DFT results

Compound; Symmetry; System; Theory; Remark; Surface energy [J/m²]
Ti2As; I4/mmm; (001) surface, 21.1 Å film; BEEF-vdW; -; 1.60
TiAuAl; F-43m; (110) surface, 10.7 Å film; GGA-PBEsol; -; 1.96
FePtPdNi; R3m; (11-20) surface, 4.0 Å film; PET-OMat-S (machine-learned potential); -; 1.89
potassium peroxide (KO); Cmce, #64; (110) surface plane, 4.8-Å-thick slab; SCAN+rVV10; doubtful: it includes the strain energy of another functional's geometry; 0.45
titanium vanadium carbide (TiVC2); P63/mmc, #194; (11-20) surface plane, 4.5-Å-thick slab; SevenNet-l3i5 (machine-learned potential); -; 2.72
Al4ZnAs4Se(11-20); R3m, #160; 8.0-Å-thick slab; HSE; -; 0.71
Mg4SnSb; P4/mmm; (101) surface, 3.9 Å film; BEEF-vdW; doubtful: it includes the strain energy of another functional's geometry; 0.49
tantalum aluminum carbide (Ta3Al2C); P4132, #213; (001) surface plane, 7.0-Å-thick slab; r2SCAN+SOC; -; 2.99
Au7Cu2; P-62m; (10-10) surface, 20.0 Å film; r2SCAN+D3(BJ); -; 1.54
Y2Pt2Sn intermetallic; P4/mbm, #127; (100) surface plane, 3.8-Å-thick slab; N12; doubtful: it includes the strain energy of another functional's geometry; 1.46
ZrAuGa; P-6m2; (11-20) surface, 8.7 Å film; LDA; doubtful: it includes the strain energy of another functional's geometry; 2.04
CoPt2Cu intermetallic; R-3m, #166; (10-10) surface plane, 7.8-Å-thick slab; r²SCAN; -; 1.95
MgNi intermetallic; P63/mmc, #194; (10-10) surface plane, 8.6-Å-thick slab; LDA; doubtful: it includes the strain energy of another functional's geometry; 1.84
CaCoNi2Ga4 intermetallic; R-3m, #166; (11-20) surface plane, 10.0-Å-thick slab; AM05; doubtful: it includes the strain energy of another functional's geometry; 1.45
hafnium tungsten oxide (HfWO4); I41md, #109; (110) surface plane, 9.6-Å-thick slab; HSE; doubtful: it includes the strain energy of another functional's geometry; 1.14
PbS; P21/m; (010) surface, 8.0 Å film; r²SCAN; -; 0.25
FePt2 intermetallic; I4/mmm, #139; (001) surface plane, 22.6-Å-thick slab; MS-B86bl; doubtful: it includes the strain energy of another functional's geometry; 1.67
tricopper silicide (Cu3Si); Pm-3m, #221; (111) surface plane, 4.2-Å-thick slab; LDA; doubtful: it includes the strain energy of another functional's geometry; 1.42
SnPbSTe(010); P21/m, #11; 8.6-Å-thick slab; GGA-PBEsol; doubtful: this method may have relaxed the cell to another structure than the given one; 0.30
ScPd5Ag2 intermetallic; I4/mmm, #139; (100) surface plane, 9.9-Å-thick slab; r2SCAN+D3(BJ); -; 1.97
Sr2LuNbO6; P21/c; (010) surface, 11.6 Å film; HISS; doubtful: it includes the strain energy of another functional's geometry; 1.28
iron boride (Fe3B4); Immm, #71; (010) surface plane, 4.4-Å-thick slab; GAM; doubtful: it includes the strain energy of another functional's geometry; 3.39
Ca3Ni2Ga4; C2/m; (010) surface, 6.4 Å film; LDA; doubtful: it includes the strain energy of another functional's geometry; 1.14
La3Pt2Cu4 intermetallic; C2/m, #12; (001) surface plane, 8.0-Å-thick slab; GGA-PBEsol; -; 1.06